DFT results

| formula | space group | case | functional | remark | result |
|---|---|---|---|---|---|
| the gas-phase dissociative electron attachment e⁻ + RuF(CO) → Ru(CO)⁻ + F | - | - | B2GP-PLYP-D3(BJ)//ωB97X-D3(BJ) | not checked against measurements; spin-contaminated | 0 K thermochemical threshold energy 3.13 eV |
| wurtzite ZnO doped with 25% Ca on the cation sites | - | fully relaxed, one Zn<sub>36</sub>Ca<sub>12</sub>O<sub>48</sub> SQS, uniform switching through the layered hexagonal (P6_3/mmc) structure | r2SCAN+rVV10 | - | volume per cation at the transition state 24.63 Å3; axial ratio c/a at the transition state 1.289; calculated bandgap energy (at the transition state) 1.84 eV |
| Al<sub>2</sub>Lu intermetallic | Fd-3m, No. 227 | Lu vacancy | RPBE + dilute-defect thermodynamics | the same calculation in r2SCAN missed its lab check on diffusion in compounds | effective formation energy at 300 °C in the stoichiometric crystal 1.71 eV; apparent defect formation energy at 300 °C, 0.2 at.% excess Al 0.74 eV; apparent defect formation energy at 300 °C, 0.2 at.% excess Lu 2.68 eV |
| dissociation step *CH<sub>3</sub>NH<sub>2</sub> → *CH<sub>3</sub> + *NH<sub>2</sub> on the (100) facet of TiN terminated by both N and Ti | - | - | rev-vdW-DF2 | - | TS C···N distance (bond cleavage) 2.15 Å; ν‡ (magnitude of the imaginary frequency, fixed slab) 459 cm-1; q<sub>Bader</sub>(ads) at the TS -0.49 e; ZPE(TS) − ZPE(reactant state) -0.20 eV |
| SiO2 on Si0.5Ge0.5(001) strained to Si | - | O atom (bonded to 2 Si at 1.63 to 1.66 Å with an angle of 130°; 3.4 Å from the defect's centre; 0.8 Å into the amorphous SiO2 from the interface) at a Si dangling bond (backed by two Si and one Ge) (charge 0; spin moment 1 μB; 0.8 Å into the Si0.5Ge0.5 from the interface) in a stack | HSE06 ΔSCF | atoms' shifts narrowly missed their lab check; one small model of the interface; the alloy is an ordered stand-in; the mean of any spin-split line | O 1s chemical shift relative to the same atom in the absence of the defect -0.01 eV |
| Si0.5Ge0.5(100)-(2×1), with one H on each dimer atom | - | etch step (*Si)Si(OH)3 + H2O(g) → *SiH + Si(OH)4(g) (H2O breaking the last Si-Si back bond; once the site has reacted with 2 H2O), at the Si that starts bonded to O at 1.63, O at 1.64, O at 1.65 and Si at 2.36 Å, whose 2.36 Å bond breaks, 1.22 nm² cell | r2SCAN+rVV10 | not checked against measurements; one random arrangement of the alloy | adsorption energy ΔE<sub>ads</sub> of the unreacted species (more negative = more strongly bound) -0.49 eV |
| clean (100) surface of silicon with p(2×2) ordering of buckled dimers | - | C atom (bonded to 3 H and O; one of 4 alike) of intact adsorbed Ti(OMe)4, at a coverage of 0.85/nm² | HSE06 ΔSCF on r2SCAN+rVV10 geometries | its lab check passed, but had no case like this; less sure, as electrons probably drifted into a level that the hole pulls down | C 1s XPS peak position on a binding-energy scale zeroed at the adsorbate-free surface's vacuum level and calibrated with one measured line 291.91 eV |
| Si–Si bond cleavage by water in the Si cluster model SiH<sub>2</sub>(OH)-Si(OH)<sub>3</sub> in the aqueous phase | - | 3 additional explicit water molecules, pure water, associative pathway, not the lowest one found | ωB97M-V/SMD//B3LYP-D4 | this method missed its lab check | overall free-energy barrier ΔG‡ (25 °C, largest climb from the reactants or any earlier minimum) 116.6 kJ/mol |
| CoCp2 adsorbed on a free monolayer of MoS2 | - | coverage 0.72 per nm², intact | r2SCAN+rVV10 | the gap nearly closes, so it's sensitive to the cell and method | shortest nonbonded distance from H of the adsorbed species to S of the substrate surface 2.81 Å; largest-magnitude change in Co-C bond length on adsorption (signed) -0.064 Å; largest change in C–C bond distance upon adsorption 0.022 Å |
| gas-phase EI fragmentation RhFCl + e⁻ → [RhF]⁺ + Cl + 2e⁻ | - | - | ωB97M-V//ωB97X-D3(BJ) | not checked against measurements | 0 K thermochemical threshold energy 12.59 eV |
| Mo(110), with half a layer of O in threefold hollows (2×1) | - | O atom (in CO; bonded to C) of reacted tricarbonyl(1,3-cyclohexadiene)ruthenium (split into C8H8O2Ru (on Mo and O) and CO (on Mo)), coverage 0.89 per nm² | PBEsol ΔSCF on r2SCAN+rVV10 geometries | not checked against measurements; other products may be lower | core-level O 1s binding-energy shift (relative to O bonded to C in gaseous Ru(chd)(CO)3, after adding the adsorbate-free surface's work function) -2.69 eV |
| an adlayer of EtCp on Ni/Si-terminated NiSi(010) (axes b < a < c) | - | 1.73 nm² cell | rev-vdW-DF2 | - | eΦ at an adsorbate coverage of 0.6 per nm² 4.41 eV; q<sub>Bader</sub> per adsorbate (average, 0.6 nm⁻²) -1.69 e; eΦ at an adsorbate coverage of 1.2 per nm² 4.01 eV; q<sub>Bader</sub> per adsorbate (average, 1.2 nm⁻²) -1.55 e; eΦ at an adsorbate coverage of 1.7 per nm² 3.74 eV; q<sub>Bader</sub> per adsorbate (average, 1.7 nm⁻²) -1.42 e |
| monoclinic HfO<sub>2</sub> | P2<sub>1</sub>/c, No. 14 | F interstitial paired with the H interstitial, overall spin moment 1 μB when the defect charge is +1, 0 μB when it is 0 | DD-r2SCAN | such values missed their lab check | effective phonon frequency ħΩ for charge state +1 in the +1/0 configuration coordinate diagram 28 meV; Franck–Condon shift d<sub>FC</sub> in charge state 0, from the geometry of charge state +1 1.73 eV; S (q = 0, from the q = +1 geometry) 50; effective phonon frequency ħΩ for charge state 0 in the +1/0 configuration coordinate diagram 31 meV; PL band width W(0 K) for electron capture by the +1 state 0.61 eV |
| first intermediate in the aqueous cleavage of the Si-O bond of Si(NH2)2(OH)-OSiH3 (a cluster model of silicon oxynitride) by H3PO4 | - | 3 further explicit waters, etchant at 1 mol/L, associative path; at this point: adduct | ωB97M-V/SMD//B3LYP-D4 | - | Wiberg bond index (WBI) for the Si-O bond to the departing group 0.68; partial charge on the central Si from IAO population analysis 1.81 e; q<sub>IAO</sub>(leaving O) -1.02 e |
| gaseous Cl2O | - | name: dichlorine monoxide | binary-encounter-Bethe (BEB) theory on Hartree-Fock orbitals with an ωB97M-V threshold | not checked against measurements | Maxwell-averaged electron ionisation rate coefficient ⟨σv⟩ at T<sub>e</sub> = 2 eV 1e-16 m³/s; Maxwell-averaged electron ionisation rate coefficient ⟨σv⟩ at T<sub>e</sub> = 3 eV 1e-15 m³/s; Maxwell-averaged electron ionisation rate coefficient ⟨σv⟩ at T<sub>e</sub> = 5 eV 7.9e-15 m³/s; Maxwell-averaged electron ionisation rate coefficient ⟨σv⟩ at T<sub>e</sub> = 10 eV 4.6e-14 m³/s |
| sapphire (Al<sub>2</sub>O<sub>3</sub>) | - | As-on-O substitution, charge -1, atom: Al with 5 O at 1.79 to 2.21 Å and 1 As at 2.13 Å, 2.1 Å from the defect | DFT-r2SCAN | - | ground-state partial charge on aluminum from Bader analysis 2.43 e; Al Bader charge variation ΔQ with respect to the perfect lattice -0.08 e |